Calculated properties

freestanding HfO$_{2}$ membrane with (110) faces and 7 cation layers, derived from the tetragonal P42/nmc polymorph, indexed on a 3.6 × 3.6 × 5.2 Å cell, bare, held to its symmetry by r2SCAN+rVV10 (remark: not checked against measurements; keeps its phase only while its symmetry is held) → mean d(M–O_2c) at the surface 2.03 Å, average net atomic charge (Bader) of surface oxygen with 2 cation neighbors -1.26 e, mean d(M–O_4c) at the surface 2.24 Å, average net atomic charge (Bader) of surface oxygen with 4 cation neighbors -1.33 e
CHCHCCHCHO adsorbed on Ru(0001) by rev-vdW-DF2 (remark: this method missed its lab check) → formation energy referenced to gas-phase CH$_{4}$, H$_{2}$O and H$_{2}$ 4.17 eV